* aqueous conversion of [Co(SO3)(H2O)5] (octahedral, quartet, ligand bound by 1 O) to [Co(SO3)(H2O)4] (octahedral, quartet, ligand bound by 2 O), balanced by liquid water; ligand, in any protonation state: sulfite: ωB97M-V/SMD//B3LYP-D4 with no outer waters (remark: not checked against measurements) standard Gibbs free energy change at 25 °C -0.5 kJ mol⁻¹
* monoclinic P21/c Hf0.5Zr0.5O2 doped with 6.25% Si on the cation sites, εxx = εyy = +3% referred to the polar phase's (111) plane, this phase's own lowest-energy orientation, one SQS realization, Hf15Zr15Si2O64: DFT-PBEsol (remark: not checked against measurements) smallest of the three pseudocubic lattice parameters 4.972 Å, intermediate pseudocubic lattice constant 5.178 Å, longest cell edge in the pseudocubic setting 5.274 Å
* Co (Fm-3m), substrate-free layer, 0.49 nm thick, parallel to the (110) plane, [001] transport, 4 ML slab, 300 K: r2SCAN on rescaled PBEsol geometries (remark: not checked against measurements) G_ball/W (ΔEF = -0.2 eV) 8.05 G₀/nm, G_ball/W (ΔEF = -0.1 eV) 8.45 G₀/nm, G_ball/W (ΔEF = +0.1 eV) 8.24 G₀/nm, G_ball/W (ΔEF = +0.2 eV) 8.87 G₀/nm
* clean m-ZrO2(-111), C atom (in C2H6N; bonded to 3 H and N; C-N 1.43 Å) of reacted Zr(NMe2)4 (split into C6H18N3Zr (on O and Zr) and C2H6N (on Zr)), θ = 0.75 nm⁻²: PBEsol ΔSCF on r2SCAN+rVV10 geometries (remark: its lab check passed, but had no case like this; other products may be lower) binding energy Eb of the carbon 1s level with respect to the vacuum level of the surface without adsorbates (calibrated to one measured line) 290.32 eV
* elementary step BHCl2* + * → BHCl* + Cl* on Ir(111): rev-vdW-DF2 breaking B-Cl bond distance at the TS 2.31 Å, magnitude of the imaginary frequency at the transition state in the rigid-slab approximation 147 1/cm, q_ads(TS), net Bader charge -0.18 e, ΔE_ZPE‡ for the forward reaction -0.02 eV
* MoP (P-6m2), substrate-free layer, 1.12 nm thick, parallel to the (10-10) plane, 8 atomic planes, asymmetric terminations, P-terminated upper surface with an ordered array of 9.7 N adatoms per nm², 300 K, current parallel to [0001]: PBEsol + non-self-consistent spin-orbit coupling on rescaled r2SCAN geometries (remark: not checked against measurements) ballistic-limit G/W 8.76 G₀/nm, Sharvin conductance per unit cross section GSh/A 0.610 ×10¹⁵ S/m², bulk-normalized ballistic conductance per area 0.805, conductivity relative to bulk at the same constant relaxation time 0.708, ballistic conductance relative to the clean film along the same crystal direction 1.02
* glassy SiO2, one CO2 molecule, most favorable site in one cell, center to nearest glass atom 3.09 Å before insertion, shortest contact after insertion 3.06 Å for C–O: r2SCAN on r2SCAN+rVV10 geometries (remark: not checked against measurements; a learned potential made the glass) E_sol (vs. free gas, < 0 if bound) -0.17 eV
* RP Sr3Zr2O7, (001) film at 0% biaxial strain, space group Cmc21, the ideal Ruddlesden-Popper cell's axes a ≤ b: DFT-PBEsol (remark: the same calculation in PBEsol on the r2SCAN+rVV10 structure missed its lab check) electronic contribution to the permittivity along a 4.38, optical dielectric constant along the b axis 4.38, high-frequency dielectric constant along c 4.32
* bimolecular oxidative-addition reaction between CuCl(g) and H2(g) producing CuH2Cl(g): transition-state theory with Eckart tunneling on ωB97M-V//ωB97X-D3(BJ) (remark: this method missed its lab check on rates; needs a change of spin, so may be far slower; may be far slower at low pressure; a path in another spin may be far faster) log10 of the high-pressure-limit rate constant (cm³ molecule⁻¹ s⁻¹) for the triplet pathway at 100 °C -56.8, log10 of the high-pressure-limit rate constant (cm³ molecule⁻¹ s⁻¹) for the triplet pathway at 200 °C -47.0, log10 of the high-pressure-limit rate constant (cm³ molecule⁻¹ s⁻¹) for the triplet pathway at 300 °C -40.5, log10 of the high-pressure-limit rate constant (cm³ molecule⁻¹ s⁻¹) for the triplet pathway at 400 °C -35.9
* clean GaN(0001)-2×2 with Ga adatoms, strained by −3.0% in its plane, neutral Al atom on Ga's site, lateral cell area of 0.99 nm²: r2SCAN+rVV10 mean length of the Al atom's bonds to the host (in an adatom's place) 2.45 Å, mean length of the Al atom's bonds to the host (in the top atomic layer (a site that bears an adatom)) 2.02 Å, mean length of the Al atom's bonds to the host (in the top atomic layer (a threefold site)) 1.81 Å, mean Al–host bond distance with Al in the 3rd atomic layer 1.85 Å, mean length of the Al atom's bonds to the host (in the fifth atomic layer) 1.86 Å
* gaseous Si(NH2)⁺, singlet, cation of: amidosilicon: ωB97X-D3(BJ) ZPE correction 0.672 eV
* amorphous In-Ga oxide (In:Ga = 3:1), In atom (bonded to 6 O; 2.71 Å from the defect) at interstitial H (charge +1; as a hydroxyl; nearest metals In at 2.7 Å, In at 2.8 Å, In at 2.8 Å, Ga at 3.0 Å and In at 3.2 Å): HSE06 on r2SCAN geometries (remark: such values missed their lab check, which had only other elements; a learned potential made the glass; includes a lasting rearrangement of the glass) C_Q(¹¹⁵In) 183 MHz
* gas-phase ion-pair formation e⁻ + CF2=CFCH=CH2 → CH2CHCFCF⁺ (rearranged) + F⁻ + e⁻, parent molecule: 1,1,2-trifluoro-1,3-butadiene: ωB97M-V//ωB97X-D3(BJ) (remark: not checked against measurements) 0 K thermochemical limit for the reaction 9.02 eV
* amorphous InGaZnO4 (cooled at 3 K/ps), O atom (neighbours Zn at 1.87 Å (which has 3 O), In at 2.15 Å (5 O), In at 2.16 Å (4 O), Zn at 2.40 Å (5 O); 3.57 Å from the defect) at an O vacancy (charge +1; the missing O was bonded to 1 In, 1 Ga and 1 Zn; nearest metals In at 2.0 Å, Zn at 2.0 Å, Ga at 2.6 Å, Ga at 3.2 Å and In at 3.8 Å): HSE06 on r2SCAN geometries (remark: a learned potential made the glass; it may ionize in a larger cell; this form is never the stable one in HSE06) local s spin magnetization inside the PAW sphere 0.006 electrons, on-site p spin magnetisation within the PAW radius 0.025 electrons
* gaseous Mo(C4H6)(CO)⁺, doublet, cation of: (butadiene)(carbonyl)molybdenum: PBE0-D3(BJ)//ωB97X-D3(BJ) (remark: a ground state's spin is unsure) quartet-state electronic energy with respect to the doublet state 0.12 eV
* the gas-phase dissociative electron attachment e⁻ + AsHEt → AsEt + H⁻: r2SCAN-D4//ωB97X-D3(BJ) (remark: not checked against measurements) 0 K thermochemical limit for the reaction 2.22 eV
* wurtzite AlN (P63mc), vacancy of N, charge 0, spin 1/2, about Cs symmetry, nucleus: Al with 3 N at 1.89 to 1.93 Å, 3.12 Å from the atom with the most spin, mean of 3 alike: PBEsol on HSE06 geometries (remark: the isotropic part lacks core polarization) ²⁷Al isotropic hyperfine coupling constant 158 MHz, b(²⁷Al) = (A∥ − A_iso)/2 12.4 MHz
* alpha-Al2O3, C_O–C_O center, charge +2, atom: C with 1 C at 1.25 Å and 2 Al at 2.06 to 2.19 Å, part of the defect: r2SCAN ΔSCF (remark: such values missed their lab check) initial-state C 1s binding-energy shift with respect to the C_Al defect with charge +1 -4.97 eV
* clean (110) facet of Mo, reaction Ru(tmm)(CO)3 → C7H5O3Ru* + H* (by C-H scission; Ru(tmm)(CO)3 = tricarbonyl(trimethylenemethane)ruthenium) at a full inhibitor layer of butanethiol (bound by BuSH → C4H9S* + ½ H2; 5.9 per nm²), less one molecule per cell,, slab cell with a surface area of 1.54 nm²: optB88-vdW//r2SCAN+rVV10 (remark: not checked against measurements; an unconfirmed saddle) apparent barrier (transition state vs. separated reactants) 0.67 eV, barrier height measured from the adsorbed state 1.23 eV, shift of the transition-state energy by the inhibitor, inhibited less uninhibited surface, each at its best site 4.96 eV
* the gas-phase ion-pair formation e⁻ + SnCl(OEt) → Sn(OEt)⁺ + Cl⁻ + e⁻: r2SCAN-D4//ωB97X-D3(BJ) (remark: not checked against measurements) 0 K thermochemical limit for the reaction 7.04 eV
* the gas-phase reaction Cu(P(CH3)3)(acac) → Cu(P(CH3)3) + acac, acac: acetylacetonate: r2SCAN-D4//PBE0-D3(BJ) (remark: not checked against measurements) reaction enthalpy ΔrH at T = 298 K 426.3 kJ mol⁻¹
* clean TiN(100), reaction MoO2Cl2 → MoO2Cl* + Cl* at a full inhibitor layer of hexafluoroacetylacetone (enol) (bound by Hhfac → C5HO2F6* + ½ H2; 2.8 per nm²), 1.78 nm² slab cell, gas phase at 10 Pa: transition-state theory on r2SCAN+rVV10 (remark: not checked against measurements; an unconfirmed saddle; with estimated vibrations) log kb (base 10, backward reaction, s⁻¹) at 400 °C 11.3
* reaction 1/2 [Al(N(CH3)2)3]2(g) + CoCp(CO)2(g) + H2(g) → CoAl(s) + CH3CHCH2(g) + 3 CH3NCH2(g) + C2H4(g) + 2 CO(g): optB88-vdW//rev-vdW-DF2 (remark: this method missed its lab check, putting depositions too far uphill) reaction energy without zero-point or thermal corrections 5.13 eV, free energy change of the reaction at 200 °C, 1 bar of each gas 1.13 eV, free energy change of the reaction at 300 °C, 1 bar of each gas 0.35 eV, free energy change of the reaction at 400 °C, 1 bar of each gas -0.41 eV
* Si–O bond cleavage in Si(OH)F2-OSiH3 (a cluster model of SiO2) by HF2⁻ in aqueous solution, associative attack at 1 molar etchant, with 2 more water molecules included explicitly: r2SCAN-D4/SMD//B3LYP-D4 (remark: this method missed its lab check) ΔG(INT3, adduct) vs. separated reactants at 25 °C -6.0 kJ mol⁻¹, Gibbs free energy of the fourth transition state (Si-O bond cleavage) relative to the separated reactants at 25 °C -0.9 kJ mol⁻¹, free energy of the product complex with respect to the isolated reactants at 25 °C -20.3 kJ mol⁻¹
* elementary step Ti(CH3)* → Ti(CH2)* + H* over the silicon-terminated (021) facet of C49-phase TiSi2 (axis convention a < c < b): rev-vdW-DF2 (remark: this method missed its lab check; the barrier may be too low, as DFT didn't follow the whole path) Ea from the adsorbed reactant 0.87 eV
* H–Si(100)(2×1) with one Si–H bond per dimer atom, C atom (in C9H24HfN3; bonded to 3 H and C; one of 3 alike) of the adsorbed product of the step Si-H* + Hf(NEtMe)4 → Si-Hf(NEtMe)3* + HNEtMe, θ = 0.85 nm⁻²: PBEsol ΔSCF on r2SCAN+rVV10 geometries (remark: its lab check passed, but had no case like this; the product may have lower forms) binding energy Eb of the carbon 1s level with respect to the vacuum level of the surface without adsorbates (calibrated to one measured line) 290.09 eV
* scission of surface-bound CH3C(C)NC into surface-bound CH3CC and CN on Ni(111): harmonic transition-state theory on rev-vdW-DF2 (remark: this method missed its lab check on barriers) log₁₀ of the forward rate constant kf (s⁻¹) at 200 °C 2.1, log₁₀ of the forward rate constant kf (s⁻¹) at 300 °C 4.1, log₁₀ of the forward rate constant kf (s⁻¹) at 400 °C 5.5, log10 of the reverse reaction rate per site in s⁻¹ at unit coverages and 300 °C 3.8
* an isolated pair of neutral Tc and W atoms, lowest electronic state found, relative to the separate atoms: scalar-relativistic r2SCAN (remark: not checked against measurements) pair potential V(r) at r = 0.8 Å 626.0 eV, pair potential V(r) at r = 0.9 Å 366.4 eV, pair potential V(r) at r = 1 Å 215.7 eV
* an α-In2Se3-type monolayer of Ga2S3, at +2% biaxial strain, relaxed from a polar start, fourfold metal below and sixfold above: DFT (LDA) (remark: not checked against measurements) valence-band maximum (VBM) vs. vacuum above the slab -7.058 eV, CB edge position vs. top vacuum level -5.493 eV
* amorphous indium gallium zinc oxide with an atomic ratio of In:Ga:Zn = 4:2:3, In atom (bonded to 5 O; to 6 O without the defect; 2.56 Å from the defect) at an O vacancy holding two H (charge +2; as one H on metal and a hydroxyl; the missing O was bonded to 4 In; nearest metals In at 2.1 Å, In at 2.3 Å, In at 2.6 Å, In at 2.6 Å and In at 3.3 Å): HSE06 on r2SCAN geometries (remark: such values missed their lab check, which had only other elements; a learned potential made the glass) C_Q(¹¹⁵In) 237 MHz
* EtNH2 adsorbed on bare cubic TaN(100), distorted, molecular adsorption, coverage 0.65 nm⁻²: vdW-DF2 (remark: the same calculation in r2SCAN+rVV10 missed its lab check; the thin slab distorts; the surface is metastable, as it has a lower form) adsorption energy, negative when adsorption is favourable -1.35 eV
* beta-Si3N4 (P63/m), Ge on Si's site next to a vacancy of Si, charge -1, spin 1/2, about C1 symmetry: PBEsol on HSE06 geometries net spin magnetization summed over all Ge sites 0.00 electrons, net spin magnetization summed over all N sites 0.97 electrons, net spin magnetization summed over all Si sites 0.03 electrons